DFT results

We ran DFT-PBEsol on In2Ga2PSb3 in #38 (biaxially strained by +0.8% in the (001) plane) and found that its energy relative to the unstrained cell is 0.801 meV/atom and its mean in-plane stress, positive in tension is 0.576 GPa.

When Hf2ZrSe6 in #164 (biaxially strained by -2.4% in the (0001) plane) is calculated with PET-OMat-S+D3(BJ) (machine-learned potential), the energy relative to the unstrained cell is 12.01 meV/atom and the mean in-plane stress, positive in tension is -3.306 GPa.

We ran GFN1-xTB (tight binding) on WS2 in P63/mmc (+1.5% biaxial strain in the (0001) plane) and found that its energy relative to the unstrained cell is 5.536 meV/atom and its mean in-plane stress, positive in tension is 3.381 GPa.

We ran MACE-MPA-0 (machine-learned potential) on NaLiVO2 in #8 (under uniaxial strain of +1.5% in the [010] direction) and found that its energy relative to the unstrained cell is 1.042 meV/atom and its uniaxial stress, positive in tension is 1.656 GPa.

We ran PET-OMAD-S+D3(BJ) (machine-learned potential) on ordered Hf0.5Zr0.5Cl4 in #3 (biaxially strained by +0.75% in the (001) plane) and found that its energy relative to the unstrained cell is 0.351 meV/atom and its mean in-plane stress, positive in tension is 0.279 GPa.

We ran rev-vdW-DF2 on a sheet of NaSbSeTe (+1.2% uniaxial strain along a shortest lattice vector) and found that its energy relative to the unstrained cell is 0.625 meV/atom and its uniaxial stress, positive in tension is 0.803 N/m.

We ran DFT-PBE on Ag3Bi2SbSe6 in #164 ([1-100]–[0001] shear strain: +1.2%) and found that its energy relative to the unstrained cell is 0.205 meV/atom and its shear stress is 0.226 GPa.

When Ti6AlSiC4 in #187 ((0001) in-plane biaxial strain of -2.25%, no out-of-plane cell relaxation) is calculated with DFT-PBEsol (remark: doubtful), the energy relative to the unstrained cell is 18.90 meV/atom.

When WS3 in #221 ((001) in-plane biaxial strain of +4.5%, no out-of-plane cell relaxation) is calculated with DFT-PBEsol, the energy relative to the unstrained cell is 70.54 meV/atom and the mean in-plane stress, positive in tension is 9.077 GPa.

When Ti3IrSi4 in Pm (+1% biaxial strain in the (001) plane) is calculated with MACE-MPA-0 (machine-learned potential), the energy relative to the unstrained cell is 1.675 meV/atom and the mean in-plane stress, positive in tension is 1.857 GPa.

We ran PET-OMAD-S (machine-learned potential) on Cd2Zn6S7Se in #156 (biaxially strained by -0.8% in the (0001) plane) and found that its energy relative to the unstrained cell is 1.065 meV/atom and its mean in-plane stress, positive in tension is -1.040 GPa.

We ran PET-OMAD-S (machine-learned potential) on Na2MgGeO4 in #12 ((001) in-plane biaxial strain of +3%, no out-of-plane cell relaxation) and found that its energy relative to the unstrained cell is 14.21 meV/atom and its mean in-plane stress, positive in tension is 6.783 GPa.

We ran PET-OMat-S (machine-learned potential) on HfZr2Nb2N5 in #71 (biaxially strained by +3% in the (001) plane) and found that its energy relative to the unstrained cell is 26.79 meV/atom and its mean in-plane stress, positive in tension is 12.17 GPa.

When SrPbTi2O6 in P4/mmm (+1% biaxial strain in the (001) plane, other dimensions held) is calculated with DFT-PBE, the energy relative to the unstrained cell is 2.689 meV/atom and the mean in-plane stress, positive in tension is 3.837 GPa.

When wurtzite AlP in #186 (biaxially strained by -1% in the (0001) plane) is calculated with DFT (r2SCAN), the energy relative to the unstrained cell is 2.711 meV/atom and the mean in-plane stress, positive in tension is -2.130 GPa.

We ran DFT (LDA) on RuGe in #221 (under uniaxial strain of +1.2% in the [001] direction) and found that its energy relative to the unstrained cell is 2.167 meV/atom and its uniaxial stress, positive in tension is 4.482 GPa.